## tetragonal ordered InP0.5As0.25Sb0.25 [P-4m2, #115]
HSE06 results
theoretical widest DOS gap near the Fermi level E_F: 0.518 eV
theoretical occupied-unoccupied gap: 0.518 eV

## tetragonal Y3Pd12In [P4/mmm, #123], Hf substituting for Y (Hf_Y) (site 2 of 2), 1 in 6
PBEsol results
substitution energy E_sub: -0.36 eV

## tetragonal VPt4 [I4/m, #87]
vdW-DF-cx results
remark: doubtful: it includes the strain energy of another functional's geometry
ΔH_f: -0.37 eV/atom

## In5N2PAs2 [Imm2], neutral In vacancy (next to 2 As and 2 P), 30-atom cell
r2SCAN results
DOS within ~0.4 eV of E_F: 0.276 states/eV per atom

## monoclinic barium titanate [P21/m, #11], Sc substituting for Ba (Sc_Ba), 1 in 6
PBEsol results
substitution energy E_sub: 0.43 eV

## trigonal ordered Hf0.75Ti0.25Se2 [P-3m1, #164]
r2SCAN+D3(BJ) results
ΔH_f: -1.49 eV/atom

## monoclinic Sc3In2GaN6 [Pm, #6], Zr substituting for Sc (Zr_Sc) (site 3 of 3), 1 in 12
PBEsol results
remark: doubtful: it relaxed to a cell whose proportions differ from the given one's by over 8%
substitution energy E_sub: 0.53 eV

## orthorhombic AuAg5Zn6 [Cmmm, #65], Ga substituting for Zn (Ga_Zn) (next to 6 Ag and 2 Au), 1 in 18
SG4 results
DOS within ~0.4 eV of E_F: 0.241 states/eV per atom

## Ti2Ta2Co [I4/mmm], neutral Ti-on-Co antisite, 25-atom cell
BEEF-vdW results
remark: doubtful: the average over energy may be far from the value at the Fermi level itself, and can even change the other way
DOS within ~0.4 eV of E_F: 1.157 states/eV per atom

## tetragonal SrMgHfPt2 [I-4m2, #119], (100) face, 8.7 Å film
LDA results
remark: doubtful: it includes the strain energy of another functional's geometry
surface energy: 1.31 J m-2

## monoclinic LaNiAl [P21/c, #14], Zn substituting for Al (Zn_Al), 1 in 8
PBEsol results
DOS within ~0.4 eV of E_F: 0.656 states/eV per atom

## monoclinic Ca3Pt2Rh2Ge4 [C2/m, #12], In substituting for Ge (In_Ge) (3-fold site), 1 in 12
PBEsol results
substitution energy E_sub: 0.74 eV

## tetragonal RhCo2Pt [I-4m2, #119], (100) face, 5.5 Å film
HISS results
remark: doubtful: it includes the strain energy of another functional's geometry
surface energy: 1.63 J m-2

## tetragonal ordered TiPdNiIn0.5Al0.5 [P-4m2, #115], neutral Ti vacancy (V_Ti) (8-fold site), 32-atom cell
r2SCAN results
DOS within ~0.4 eV of E_F: 0.696 states/eV per atom

## monoclinic ordered Cs0.5K0.5NaTe0.5Se0.5 [Pm, #6]
MACE-MPA-0 (machine-learned potential) results
G_VRH: 8.66 GPa
Young's modulus E in the Hill approximation: 22.27 GPa
ω_max(Γ) of the simulation cell: 185.4 1/cm
excess enthalpy over a mechanical mixture of P21/m CsKNa2Te2 and P21/m CsKNa2Se2: 9.454 meV atom⁻¹
Poisson's ratio from the Hill-averaged bulk and shear moduli: 0.286
polycrystalline longitudinal sound velocity: 2.945 km/s

## MnAg3Se4 [I-42m], (100) surface, 5.8 Å film
AM05 results
net spin moment: 0.25 Bohr magnetons per atom

## hexagonal Pd6Ge2Sb [P-62m, #189], (10-10) face, 6.2 Å film
HSE03 results
remark: doubtful
work function Φ: 4.46 eV

## monoclinic Co2Ni3Al2 [C2/m, #12], (100) face, 7.5 Å film
MEAM (force field) results
surface energy: 2.07 J m-2

## YRh4Si2 [P42/mnm], Ga substituting for Si, 1 in 8
optB88-vdW results
DOS within ~0.4 eV of E_F: 0.672 states/eV per atom

## tetragonal MnPd9Au2 [P4/mmm, #123], Cd substituting for Au (Cd_Au), 1 in 8
r2SCAN+rVV10 results
remark: doubtful: it includes the strain energy of another functional's geometry
substitution energy E_sub: -0.98 eV

## orthorhombic strontium stannate [Pnma, #62], Ta substituting for Sn (Ta_Sn), 1 in 8
HSE06 results
theoretical widest DOS gap near the Fermi level E_F: 3.562 eV
theoretical occupied-unoccupied gap: 0.000 eV
experiment: SrSnO3 (Pnma): optical gap 3.88 eV (298 K, direct allowed, undoped sample, UV-visible absorption)

## molybdenum trioxide-II [P21/m, #11], Si substituting for Mo (Si_Mo), 1 in 8
PBEsol+SOC results
total magnetic moment per cell: 2 μ_B
maximum local spin moment: 0.961 μ_B
largest absolute orbital contribution to an atom's magnetic moment: 0.002 μ_B

## rhombohedral ZnMn3O7 [R-3, #148], Ag substituting for Zn (Ag_Zn), 1 in 4
HSE06 results
remark: not the ground state; doubtful: it includes the strain energy of another functional's geometry
substitution energy E_sub: 4.28 eV

## monoclinic calcium magnesium tungstate [P21/c, #14], (010) face, 8.3 Å film
r2SCAN results
theoretical lowest direct bandgap: 2.422 eV

## ScNi2P2 [I4/mmm]
PBEsol results
DOS within ~0.4 eV of E_F: 0.345 states/eV per atom

## cubic RuIr3 [Pm-3m, #221], Cu substituting for Ir (Cu_Ir), 1 in 24
r2SCAN+rVV10 results
DOS within ~0.4 eV of E_F: 0.848 states/eV per atom

## monoclinic ordered Mg0.375Cd0.125Hg0.5Se [C2, #5]
PBEsol results
mass density: 6.768 g/cm3
mean nearest-neighbour distance: 2.531 angstrom
lattice parameter a: 26.38 angstrom
lattice parameter b: 4.334 angstrom
lattice parameter c: 7.009 angstrom
lattice angle β of the conventional cell: 97.26 degrees

## KSr2RuO5 [Immm], (100) surface, 7.7 Å film
r2SCAN results
remark: not the ground state
ionisation energy: 3.12 eV

## orthorhombic KCNSe [Pbcm, #57]
HSE06@PBE results
theoretical lowest direct bandgap: 4.713 eV

## hexagonal Mn3Al10 [P63/mmc, #194], Ag substituting for Mn (Ag_Mn), 1 in 6
PET-OMat-S (machine-learned potential) results
substitution energy E_sub: 1.53 eV

## Ru [R-3m], (0001) surface, 17.1 Å film
HISS results
DOS within ~0.2 eV of E_F: 0.723 states/eV per atom

## tetragonal YScN2 [I41/amd, #141], (001) face, 9.3 Å film
HISS results
ionisation energy: 4.00 eV